First-principles data

r²SCAN gives scandium aluminate (space group R-3, No. 148) (remark: doubtful) a hole mass (harmonic mean over directions) of 1.966 m_e. LDA predicts that LiNO3 (space group R-3c) has a hole mass (harmonic mean over directions) of 3.647 m_e. revPBE gives SnCdSSe (space group Pmm2) a hole mass (harmonic mean over directions) of 0.744 m_e. LDA predicts that Li2TaPO6 (space group R-3, No. 148) has a hole mass (harmonic mean over directions) of 3.382 m_e. r²SCAN gives RbBiO2 (space group R-3m, No. 166) (remark: doubtful) a hole mass (harmonic mean over directions) of 1.861 m_e. r²SCAN gives Al4PSbAs2 (space group I-4, No. 82) (+0.8% biaxial strain in the (110) plane) a hole mass (harmonic mean over directions) of 0.274 m_e, an energy relative to the unstrained cell of 1.467 meV/atom and a mean in-plane stress, positive in tension of 1.228 GPa. r²SCAN gives Sr2TiPbO6 (space group Amm2, No. 38) (remark: doubtful) a hole mass (harmonic mean over directions) of 1.825 m_e. revPBE gives YScAlN3 (space group Imm2, No. 44) a hole mass (harmonic mean over directions) of 0.390 m_e. r²SCAN gives CsRbSnBrI5 (space group Imm2, No. 44) (remark: doubtful) a hole mass (harmonic mean over directions) of 0.886 m_e. GGA-PBE gives Cd6SeTe5 (space group P3m1, No. 156) a hole mass (harmonic mean over directions) of 0.166 m_e. PBE+D3(BJ) gives Al2SeS (space group P3m1, No. 156) (+4.5% biaxial strain in the (0001) plane, other dimensions held) a hole mass (harmonic mean over directions) of 0.563 m_e, an energy relative to the unstrained cell of 33.87 meV/atom and a mean in-plane stress, positive in tension of 4.833 GPa. GGA-PBEsol predicts that Ga2AlN3 (space group P6_3mc, No. 186) (-2% biaxial strain in the (10-10) plane) has a hole mass (harmonic mean over directions) of 0.597 m_e, an energy relative to the unstrained cell of 11.30 meV/atom and a mean in-plane stress, positive in tension of -8.193 GPa. BLYP gives VNi2AlO6 (space group R3) (remark: doubtful) a hole mass (harmonic mean over directions) of 2.081 m_e. GGA-PBEsol gives Ti3SiO8 (space group Cmmm, No. 65) (+1.2% shear strain between [010] and [100]) a hole mass (harmonic mean over directions) of 2.302 m_e, an energy relative to the unstrained cell of 0.233 meV/atom and a shear stress of 0.647 GPa. GGA-PBE gives Ge3Si13 (space group Pm, No. 6) (-0.75% biaxial strain in the (001) plane) a hole mass (harmonic mean over directions) of 0.190 m_e, an energy relative to the unstrained cell of 1.594 meV/atom and a mean in-plane stress, positive in tension of -1.582 GPa. GGA-PBE predicts that B4SbP3 (space group P-43m, No. 215) (+3% biaxial strain in the (110) plane) has a hole mass (harmonic mean over directions) of 0.309 m_e, an energy relative to the unstrained cell of 25.06 meV/atom and a mean in-plane stress, positive in tension of 9.689 GPa. r²SCAN gives hexagonal gadolinium oxide (space group P-3m1, No. 164) (+2% biaxial strain in the (0001) plane) a hole mass (harmonic mean over directions) of 1.019 m_e, a largest spin moment on one atom of 6.753 μB, an energy relative to the unstrained cell of 8.949 meV/atom and a mean in-plane stress, positive in tension of 5.098 GPa. GGA-PBEsol gives magnesium niobate (space group P2_12_12, No. 18) a hole mass (harmonic mean over directions) of 2.604 m_e and an energy relative to the Pbcn order of 37.88 meV/atom. WC predicts that BST50 (space group P4mm, No. 99) has a hole mass (harmonic mean over directions) of 1.170 m_e. PBE+D3(BJ) predicts that SnZnO2 (space group P21/m) has a hole mass (harmonic mean over directions) of 1.385 m_e. rev-vdW-DF2 predicts that GeBi2Sb2I2 (space group R-3m) has a hole mass (harmonic mean over directions) of 0.062 m_e. r²SCAN predicts that an atomically thin sheet of HfSn2S3Se3 has a hole mass (harmonic mean over directions) of 0.275 m_e. GGA-PBE predicts that lanthanum scandate (space group P3m1, No. 156) has a hole mass (harmonic mean over directions) of 1.918 m_e. LDA predicts that ZrPCl (space group P-4m2, No. 115) (at 1 GPa) (remark: doubtful) has a hole mass (harmonic mean over directions) of 0.909 m_e.